α-cristobalite SiO2(101) at a hydroxyl coverage of 4.9 nm⁻² (one OH per silanol Si), reaction Ge-O-H* + GaMe3 → Ge-O-GaMe2* + CH4 (next cycle's ligand exchange; following O-H* + GeCl4 → O-GeCl3* + HCl and then O-GeCl3* + H2O → O-GeCl2(OH)* + HCl and then O-GeCl2(OH)* + H2O → O-GeCl(OH)2* + HCl and then O-GeCl(OH)2* + H2O → O-Ge(OH)3* + HCl; the grafted Ge is bonded to one O of the surface), 1.63 nm² cell; HSE06-D3(BJ)//r2SCAN+rVV10 (remark: r2SCAN+rVV10 missed its lab check on barriers); forward barrier from the adsorbed state 0.78 eV; ΔE_TS (vs. separated reactants) -0.05 eV; back-reaction barrier from the surface-bound products 1.51 eV; effective activation barrier E_eff (maximum height of any state above any preceding state, desorption included) 0.78 eV
LaF3(0001), ligand transfer F* + AlCl2(CH3) → Cl* + AlFCl(CH3), which hands Cl to a top La atom (originally bonded to 9 F), 1.33 nm² cell; RPBE//r2SCAN+rVV10 (remark: r2SCAN+rVV10 missed its lab check on barriers; a higher saddle may lie on the way; a lower path may exist; other bonds change too); activation energy E_a, referenced to the adsorbed state 1.00 eV; ΔE_TS (relative to the separated reactants) 0.03 eV; energy barrier of the back reaction from the adsorbed products 1.52 eV; max_(i<j) (E_j − E_i) along the reaction path, including desorption 1.37 eV